Computed values

We ran HSE on the (10-11) surface plane of In6Al7 intermetallic (space group R-3m) (film 4.8 angstroms in thickness) and found that its density of states within about 0.2 eV of the Fermi level is 0.475 states/eV per atom. When the point defect Sb_Cu in CuSiO3 (space group Pmma) (1/8 substitution) is calculated with rVV10 (remark: not the ground state), the lattice constant a is 9.416 Å, the lattice constant b is 2.887 Å, the lattice constant c is 4.693 Å, the mean distance from the doped site to its 4 nearest neighbours is 2.135 Å and the change in volume per atom is 7.632 %. We ran HISS on Zn2SnSiAs4 (space group I-42m) (remark: doubtful) and found that its mean electron effective mass is 0.16 m_e. When Pd substituting for Ag (next to 3 In and 6 Sr) in SrAgIn (space group P31m) (1 in 9) is calculated with GGA-PBEsol, the substitution energy is -0.69 eV. We ran r2SCAN+SOC on Mo4Co4GeSi3 (space group C2) and found that its density of states within about 0.4 eV of the Fermi level is 0.653 states/eV per atom. We ran HSE on Sn substituting for Bi in Sr3Bi2 (space group R-3c) (1 in 12) and found that its calculated widest gap near the Fermi level is 0.458 eV, its calculated gap between filled and empty levels is 0.458 eV, its net spin moment of the cell is 1 μB and its largest spin moment on one atom is 0.391 μB. We ran HSE on the point defect In_Ga (site 1 of 3) in Sr2Pd3AuGa4 intermetallic (space group P-4m2) (1/16 substitution) (remark: doubtful: it includes the strain energy of another functional's geometry) and found that its substitution energy is 0.17 eV. We ran r²SCAN on the (10-10) surface plane of UAu2 intermetallic (space group P6/mmm) (film 4.1 angstroms in thickness) (remark: not the ground state) and found that its calculated band gap is 0.00 eV. When the (11-20) surface plane of magnesium cadmium mercury telluride MgCd2HgTe4 (space group R3m) (film 4.6 angstroms in thickness) is calculated with HSE, the ionization energy is 5.86 eV. We ran PET-OMAD-S (machine-learned potential) on In substituting for Pb (site 1 of 8) in Pb8S3Se3Te2 (space group Pm) (1 in 16) and found that its substitution energy is 0.32 eV. We ran r²SCAN on the (1 0 0) surface plane of W5Mo intermetallic (space group C2/m) (film 4.7 angstroms in thickness) and found that its surface energy is 4.52 J/m2. We ran r²SCAN on a neutral Ac vacancy in a sheet of AcFBrI (36-atom cell) and found that its net spin moment of the cell is 1 μB and its largest spin moment on one atom is 0.473 μB.